crystal  space group  case  functional  remark  result
short-circuited MoSi₂(001)/Hf₀.₅Zr₀.₅O₂(001)/MoSi₂(001) capacitor with a ferroelectric Pca2_1 film and Si-terminated electrodes  -  8 cation planes thick, ordered alloy, tetragonal MoSi2 strained to fit the film, abrupt single-domain model, polarization counted from cubic fluorite, polarized from bottom to top, with one O moved from the film's outermost layer into the electrode at the bottom interface, one per 53 Å², neutral cell  r2SCAN+rVV10  not checked against measurements; an unfinished lab check has two electrodes in the wrong order  O transfer energy from the film into the electrode 3.76 eV
gas-phase reaction WO2Br2 + NH3 → WO2Br(NH2) + HBr  -  -  r2SCAN-D4//PBE0-D3(BJ)  not checked against measurements; the barrier from the reactants' complex may be much higher  ΔH‡ (298 K), one step, relative to separated reactants 53.8 kJ/mol
4H-SiC  -  copper on the silicon site (CuSi), 4H polytype, charge -2, spin 1/2, on the hexagonal site of Si, about Cs symmetry, nucleus: Cu with 4 C at 2.01 to 2.05 Å, part of the defect and with the most spin  DD-PBE0 on HSE06 geometries  transition-metal guests' couplings missed their lab check; much of the isotropic part may be the PAW potential's error; the orbital term is left out, and may be large  A_iso(⁶³Cu) -121 MHz
(100) 180° DW in the tetragonal phase of Pb₀.₆₆₇Sr₀.₃₃₃TiO₃  -  one randomly disordered 180-site structure  HSE06 on r2SCAN+rVV10 geometries  not checked against measurements  γ_DW 79 mJ/m²
TaPd2  Immm  -  PBEsol + Boltzmann transport  the same calculation in r2SCAN missed its lab check  electron mean free path in the a direction at 295 K, as the ρλ product over the electron-phonon resistivity 6.05 nm; electron mean free path in the b direction at 295 K, as the ρλ product over the electron-phonon resistivity 7.53 nm; electron mean free path λ along c at 295 K, from the ρλ product and the phonon-limited resistivity 7.14 nm; current-weighted average electronic mean free path in the a direction at 295 K 8.39 nm; current-weighted electron mean free path along the b axis at 295 K 8.36 nm; c-axis electron mean free path at 295 K (current-weighted average) 8.86 nm
InP  -  manganese on the indium site (MnIn), each chemical potential set to the energy per atom of the pure element  rev-vdW-DF2 with HSE06 band edges  not checked against measurements  formation energy for E_F in the middle of the band gap 0.70 eV; favored charge state for the Fermi level at the gap center -1 e
Si₂N₂O glass  -  one Kr atom, most stable site in a single supercell, center 2.4 Å from the nearest unperturbed host atom, shortest guest–host distance d(Kr–O) = 2.65 Å  rev-vdW-DF2 on r2SCAN+rVV10 geometries  not checked against measurements; a learned potential made the glass  incorporation energy relative to the isolated gas species (negative if bound) 1.54 eV
oxygen vacancy with incorporated nitrogen near the interface between amorphous HfO₂ and the amorphous InGa₃Zn₂O₈ beneath it  -  0.7 Å into the a-InGa₃Zn₂O₈ from interface 1  r2SCAN  one site in one model; a nearby site is lower; a lower state of another sort isn't counted; a lower structure may be missing; includes a wider rearrangement of the stack; not checked against measurements  energy released on binding a free N atom, with the defect in charge state +2 both before and after 3.18 eV; binding energy of N relative to a free N atom (positive if bound), Fermi level at the VBM of amorphous InGa₃Zn₂O₈ 5.68 eV; binding energy E_b referenced to an isolated N atom, positive for a bound state, for the Fermi level at the middle of the amorphous InGa₃Zn₂O₈ band gap 3.97 eV; dissociation energy for release of a free N atom, E_F = E_CBM of a-InGa₃Zn₂O₈ 3.18 eV
Si dangling bond (Si₂O back-bonds) near the interface of SiO₂ with Si₀.₇₅Ge₀.₂₅(001) strained to the Si lattice  -  0.8 Å into the Si0.75Ge0.25 from interface 2, Fermi level at the VBM of Si0.75Ge0.25, against H2 molecules  r2SCAN  one site in one model; not checked against measurements  defect formation energy from the H-passivated site, charge state +1 0.97 eV; defect formation energy from the H-passivated site, charge state 0 1.03 eV; defect formation energy from the H-passivated site, charge state -1 1.93 eV
AlN(101̄0) (clean surface)  -  Cl atom (in AlCl2; bonded to Al) of reacted AlCl3 (split into AlCl2 (on Al and N) and Cl (on Al)), θ = 1.08 nm⁻²  HSE06 ΔSCF on r2SCAN+rVV10 geometries  not checked against measurements; other products may be lower  ΔBE(Cl 2p3/2) vs. Cl bonded to Al in AlCl₃(g) -1.72 eV
the reaction PH2* → PH* + H* on Co/Si-terminated CoSi(100)  -  -  RPBE//rev-vdW-DF2  not checked against measurements  Δ_rE for separately adsorbed species 0.02 eV
In_2 cluster on Si(100)-(2×1) with H on both dimer atoms, one apiece  -  lowest-lying isomer found, unreacted with the support  PBEsol  the same calculation in r2SCAN+rVV10 missed its lab check; rests on an intact structure that is metastable against reacting with the surface; the flat form isn't level  average adatom–adatom binding energy per atom of the cluster, isolated-adatom reference (positive = attractive) 0.09 eV; adatom detachment energy (one atom, final state an isolated adatom) 0.18 eV; cluster binding energy per atom with respect to atoms in vacuum (> 0 if bound) 1.54 eV
aqueous hydrolysis of [GeF₄-F]⁻ at its Ge–F bond with the help of HF  -  plus 3 explicit H2O, etchant conc. 1 M, proceeding associatively on a path other than the lowest found  ωB97M-V/C-PCM//B3LYP-D4  this method missed its lab check  largest free energy barrier at 25 °C measured from the reactants or any preceding minimum 75.8 kJ/mol
the reaction AlH(CH3)* → Al(CH3)* + H* on Al-terminated Al3Ta(110)  -  -  optB88-vdW//rev-vdW-DF2  this method puts whole depositions too far uphill  Δ_rE for separately adsorbed species 0.68 eV
amorphous silicon oxycarbide with 9% C and no H (modelled as Si42C10O64)  -  reaction Si-C + H2 → Si-H + H-C of one molecule with one Si-C bond, at one 1.92 Å bond picked as typical, with the attacked Si bonded to 2 O and 2 C, and the leaving C to 4 Si at angles of 100°, 110° and 113° to the bond, before the molecule comes  r2SCAN+rVV10  the glass is a bond-switching model  Bader charge on Si at the site of attack 3.01 e; net atomic charge of the leaving C from Bader analysis -2.66 e
graphite(0001) slab  -  one impact of a neutral 14 eV Ar atom, impact at 60° to the surface normal on a slab at 0 K, incoming line at perpendicular distances of 1.79 and 1.37 Å from two uppermost C atoms, depth positive below the highest host atom and negative above  r2SCAN molecular dynamics  one trajectory, not a mean  depth of the incident particle at 51.3 fs -1.91 angstrom; depth of the incident particle at 70.5 fs -2.14 angstrom; depth of the incident particle at 89.7 fs -2.60 angstrom; depth of the incident particle at 118.4 fs -3.38 angstrom; depth of the incident particle at 137.6 fs -3.91 angstrom